crystal & system & functional & remark & result \\
\hline
isolated neutral Lu–Hg diatomic system & lowest electronic state found, head-on collision, by centre-of-mass energy & scalar-relativistic Hartree-Fock & not checked against measurements & distance of closest approach (at 1000 eV) 0.769 Å; distance of closest approach (at 3000 eV) 0.583 Å \\
isolated neutral Os–Ir diatomic system & lowest electronic state found, head-on collision, by centre-of-mass energy & scalar-relativistic ωB97M-V & not checked against measurements & distance of closest approach (at 300 eV) 1.000 Å; distance of closest approach (at 1000 eV) 0.772 Å; distance of closest approach (at 3000 eV) 0.585 Å \\
isolated neutral Os–Hg diatomic system & lowest electronic state found, head-on collision, by centre-of-mass energy & scalar-relativistic LDA & not checked against measurements & distance of closest approach (at 300 eV) 1.024 Å; distance of closest approach (at 1000 eV) 0.783 Å; distance of closest approach (at 3000 eV) 0.591 Å \\
isolated neutral Y–Sn diatomic system & lowest electronic state found, head-on collision, by centre-of-mass energy & scalar-relativistic CCSD(T) & not checked against measurements & distance of closest approach (at 1 eV) 2.178 Å; distance of closest approach (at 3 eV) 2.040 Å; distance of closest approach (at 10 eV) 1.802 Å; distance of closest approach (at 30 eV) 1.533 Å; distance of closest approach (at 100 eV) 1.216 Å; distance of closest approach (at 300 eV) 0.943 Å \\
an isolated pair of neutral Lu atoms & lowest electronic state found, head-on collision, by centre-of-mass energy & scalar-relativistic PBE0 & not checked against measurements & distance of closest approach (at 1000 eV) 0.745 Å; distance of closest approach (at 3000 eV) 0.567 Å \\